DFT results

With PBE0@PBE, we obtain for GaAl2As3 (P3m1) a calculated lowest direct band-gap energy E_dir of 2.605 eV. Calculations on AlGa₂PAs₂ (Pm) (+2% biaxial strain in (001), no Poisson relaxation) with DFT-PBEsol yield an average nearest-neighbor distance of 2.433 angstrom, a d_min(Al–first shell) of 2.440 angstrom and a largest Al–ligand distance in the first coordination shell of 2.475 angstrom. Calculations on CsCl-type AlPd with MACE-MPA-0 (machine-learned potential) yield a bulk modulus B of 150 GPa. Calculations on barium hexafluorotitanate (P2/m) with PET-MAD-S 1.6 (machine-learned potential) yield a lowest q = 0 optical phonon frequency ν_opt (minus sign if imaginary) of -440.1 1/cm.